Computed values

| Compound | System | Method | Remark | Result |
|---|---|---|---|---|
| Ir interstitial in a-Ni50Ta50 | largest-void insertion with ionic relaxation, mean of the per-site values | r2SCAN | a learned potential made the glass | Bader charge of Ir (at rest) -1.50 e; Bader volume of Ir (at rest) 20.0 Å³; magnetic moment of Ir (at rest) 0.0 μB; distance from Ir to its nearest atom (at rest) 2.51 Å |
| amorphous In-Ga oxide (In:Ga = 2:1) | O atom (neighbours Ga at 1.95 Å (which has 4 O), In at 2.11 Å (5 O), In at 2.21 Å (5 O), In at 2.35 Å (6 O); 2.15 Å from the defect) at an O vacancy (charge +1; the missing O was bonded to 4 In; nearest metals In at 2.1 Å, In at 2.2 Å, In at 2.4 Å, In at 2.5 Å and Ga at 3.4 Å) | r2SCAN | not checked against measurements; a learned potential made the glass; it may ionize in a larger cell; this form is never the stable one in HSE06 | isotropic ¹⁷O hyperfine coupling -68.7 MHz; principal ¹⁷O hyperfine value (smallest in size) -62.0 MHz; principal ¹⁷O hyperfine value (middle in size) -62.8 MHz; principal ¹⁷O hyperfine value (largest in size) -81.3 MHz |
| gaseous Ga(AsH3) | name: (arsine)gallium | CCSD(T)//ωB97X-D3(BJ) | not checked against measurements | vertical ionization energy 5.49 eV; adiabatic ionization energy 5.39 eV; vertical electron affinity 0.28 eV; adiabatic electron affinity 0.41 eV; anion vertical detachment energy 0.46 eV |
| adlayer of acac on Si-terminated NiSi2(111) | 1.54 nm² cell, acac: acetylacetonate | rev-vdW-DF2 | - | work function (2.6 per nm²) 3.02 eV; mean Bader charge per adsorbate (2.6 per nm²) -1.20 e; work function (4.6 per nm²) 4.02 eV; mean Bader charge per adsorbate (4.6 per nm²) -0.93 e; work function (5.2 per nm²) 4.58 eV; mean Bader charge per adsorbate (5.2 per nm²) -0.88 e |
| substitutional Ti on the Mo site with an adjacent H adatom in freestanding single-layer 2H-MoTe2 | - | rev-vdW-DF2 | the same atoms are lower as another defect; a lower bound, as the guest's own compounds aren't counted; not checked against measurements | formation energy when neutral (Mo-rich, with Ti from hcp Ti and H from H2 gas) 0.00 eV; formation energy when neutral (Te-rich, with Ti from hcp Ti and H from H2 gas) -0.53 eV |
| amorphous In-Zn-O with In:Zn = 1:3 | In atom (bonded to 5 O; to 6 O without the defect; 2.30 Å from the defect) at an O vacancy (charge +2; the missing O was bonded to 1 In and 4 Zn; nearest metals Zn at 2.0 Å, Zn at 2.0 Å, In at 2.3 Å, Zn at 2.8 Å and Zn at 2.9 Å) | r2SCAN | not checked against measurements; a learned potential made the glass; without the cell's charged background, about 0.2 eV higher per unit of positive charge; with the core hole its sign may differ | initial-state In 1s binding-energy shift (relative to its element's mean in the defect-free film) 0.43 eV; initial-state In 1s binding-energy shift (relative to the same atom without the defect) 0.08 eV |
| pristine TiN(100) surface | reaction SiMe3(NMe2) → SiMe3* + NMe2* (dissociative adsorption), 1.16 nm² surface cell | r2SCAN+rVV10 | - | Si-N distance at the transition state (a bond that the reaction breaks) 1.97 Å; lower bound on the transition state's imaginary frequency 136 cm-1 |
| gas-phase reaction GaH2(SH) → GaH + H2S | - | transition-state theory on r2SCAN-D4//PBE0-D3(BJ) | not checked against measurements | log10 of the high-pressure rate constant in s⁻¹ (200 °C) -9.8; log10 of the high-pressure rate constant in s⁻¹ (300 °C) -5.7; log10 of the high-pressure rate constant in s⁻¹ (400 °C) -2.7 |
| third transition state of H3PO4-aided water attack on the silicon nitride model cluster Si(NH2)3-NHSiH3 in aqueous solution (Si–N cleavage pathway) | 3 further explicit waters, etchant at 1 mol/L, associative path; at this point: 3 H transfers | ωB97M-V/SMD//B3LYP-D4 | - | Si-N Wiberg bond order (bond to the leaving group) 0.79; intrinsic atomic orbital charge on the central Si 1.73 e; intrinsic atomic orbital charge on the leaving N -1.18 e |
| cassiterite (tin dioxide) | complex formed by a vacancy on the oxygen sublattice and a substitutional nitrogen impurity at the oxygen site, lowest-energy configuration for each charge state | r2SCAN | not checked against measurements | relaxation volume (charge +1, Fermi level at the valence band top) 3.0 Å³; relaxation volume (charge +1, Fermi level at the conduction band bottom) 11.6 Å³; slope of the formation energy with tensile biaxial strain in the (001) plane (charge +1, Fermi level at the valence band top) -17 meV/%; slope of the formation energy with tensile strain under uniaxial stress along [100] (charge +1, Fermi level at the valence band top) -3 meV/% |
| wurtzite-phase Al0.67Sc0.33N (0001) layer between two grounded Ti-terminated TiN (111) contacts | 8 cation planes thick, ordered alloy with zigzag chains of the rarer cation, rock-salt TiN strained to fit the film, abrupt single-domain model, with 2/3 N added for each outermost cation at its top interface | RPBE on r2SCAN+rVV10 geometries | not checked against measurements; the electrode is strained by up to 5.6%; an electrode reconstructed; such voltages were far off in lab checks, mostly with the wrong sign | built-in voltage (top electron barrier minus bottom, at zero displacement field) 0.60 V |
| amorphous In-Ga-Zn oxide (In:Ga:Zn = 2:1:2) | O atom (bonded to 3 In; 3.20 Å from the defect) at interstitial H (charge +1; as a hydroxyl; nearest metals Zn at 2.4 Å, In at 2.5 Å, Ga at 2.5 Å, Ga at 2.5 Å and Zn at 2.6 Å) | LAK on r2SCAN geometries | such values missed their lab check; a learned potential made the glass | quadrupole coupling C_Q of ¹⁷O -3.65 MHz |
| otherwise clean Si(001)-2×1 with one Sb atom as the first atom's dimer partner | reaction Cl* + H* → HCl(g) (recombinative desorption) at neighbouring atoms of two dimers in one row (Si-Cl and Si-H), 2.36 nm² surface cell | RPBE//r2SCAN+rVV10 | not checked against measurements | reaction energy (to the separated products) 2.39 eV; reaction energy (to the adsorbed products, before desorption) 2.34 eV; desorption energy of the gaseous product 0.05 eV |
| interstitial H near the interface of amorphous Al2O3 on amorphous InGa3Zn2O8 | 1.4 Å into the amorphous InGa3Zn2O8 from interface 2, bonded to 1 O at charge +1, bonded to 2 Ga at charge -1 | HISS | one site in one model; one charge is only metastable; the same calculation in HSE06 missed its lab check | transition level above valence band of amorphous InGa3Zn2O8 (+1/0) 5.94 eV |
| Σ83 (735)[11-2] symmetric tilt grain boundary in fluorite CoSi2 | - | r2SCAN | not checked against measurements; may include another fault beside the boundary; a lower structure may exist; may depend on the cell's size | work of separation 2.86 J/m² |
| gaseous Ag(dmae) | name: (2-dimethylaminoethoxo)silver | ωB97X-D3(BJ) | - | Ag-O distance 2.103 Å; Ag-N distance 2.384 Å; N-Ag-O angle 84 degrees |